When Br_i in titanium disilicide (space group Cmcm) (Br_Si plus the kicked-out Si atom, p_Br2 = 1 bar, competing compounds not considered) is calculated with PBEsol on rescaled r2SCAN geometries (remark: not checked against measurements; the lowest interstitial has a host atom off its site, which may take a high barrier to reach), the log10 of the equilibrium concentration of dissolved Br in atoms per host atom at 100 °C is -102.2, the log10 of the equilibrium concentration of dissolved Br in atoms per host atom at 400 °C is -58.7 and the log10 of the equilibrium concentration of dissolved Br in atoms per host atom at 800 °C is -38.5.